Computed values

compound, space group, system, experimental value, method, remark, net magnetic moment μ [μ_B/atom]
FeNiCr2O8, -, sheet, -, DFT-PBEsol, -, 0.50
MnFe2Co, P4mm, "(110) surface, 8.0 Å slab", -, DFT-r2SCAN, -, 2.69
Mn3Sn, P63/mmc, -, -, DFT (LDA), -, 1.32
dhcp Co, -, "(0001) surface, 13.9 Å slab", -, AM05, -, 1.59
VTiSi2, Cmmm, "(010) surface, 6.3 Å slab", -, DFT-PBEsol, -, 0.12
CoFe2O4, Fd-3m, -, "saturation moment per atom = 0.529 μB (inverse spinel, extrapolated to 0 K)", DFT-r2SCAN, -, 1.37
CdMnTe2, Pmn21, "(100) surface, 4.6 Å slab", -, DFT-PBE, not the ground state, 1.25
FeCoB, Fmmm, "(110) surface, 5.3 Å film", -, DFT-PBEsol, -, 1.05
hexagonal BaCoO3, -, -, -, DFT-r2SCAN, -, 0.20
H4MnO2BrCl, Cm, -, -, RPBE, -, 0.56
EuZn3, Fm-3m, "(110) surface, 4.7 Å film", -, DFT-PBEsol, -, 1.84
L10 NiFe, -, "(110) surface, 3.5 Å slab", -, DFT-PBEsol, -, 1.78
orthorhombic MnCoSi, Pnma, -, -, DFT-PBEsol, -, 1.07
FeNiB, -, "thin film exposing the (010) face, t_film ≈ 8 Å, surface ∥ parent {100}_tet, Mn replacing the outermost Fe", -, DFT-PBE, -, 0.95
rock salt GdSb, -, -, -, DFT (LDA), -, 3.48
TiBrCl, P4/nmm, "(100) surface, 9.2 Å slab", -, DFT-PBE, -, 0.67
RuNiCu3, I4mm, "(110) surface, 7.1 Å slab", -, DFT (LDA), -, 0.19
RhCo3Ni, Imm2, -, -, DFT-PBE, -, 1.29
FeB, I41/amd, "(110) surface, 5.1 Å slab", -, DFT-r2SCAN, -, 0.97
Fe3Ni2, C2/m, "(100) surface, 5.7 Å slab", -, DFT-PBEsol, -, 1.86
Pd2Ni3, Immm, "(001) surface, 13.5 Å slab", -, DFT-PBEsol, -, 0.57
Ta2WSi6, -, "thin film exposing the (001) face, ~13 Å thick ({0001} of the parent hexagonal lattice), outermost Ta replaced by V", -, RPBE, -, 0.11
ordered Hf0.75Zr0.25Mn2, P3m1, -, -, DFT-PBE, -, 0.34
CoCuAl, F-43m, "(110) surface, 7.7 Å slab", -, DFT (LDA), -, 0.45
CrSeTe, P3m1, "2D sheet, thickness 1 layer", -, vdW-DF-cx, -, 0.79
CrOCl, Pmmn, "2D sheet, 2L", -, DFT-HSE06, -, 1.00
bcc Fe, -, "(001) surface, 9.9 Å slab", -, DFT-PBE, -, 2.53
Fe6Co4NiPt, C2/m, -, -, DFT-PBE, -, 2.10
rutile VO2, P42/mnm, -, -, DFT-PBE, -, 0.33
K2MnF4, I4/mmm, -, -, DFT-PBEsol, -, 0.71
BaMn2P2, -, "thin film exposing the (101) face, ~11 Å thick, outermost P replaced by Sb", -, DFT-PBE, -, 0.70
CoC2N2S2, C2/m, -, -, DFT (LDA), -, 0.14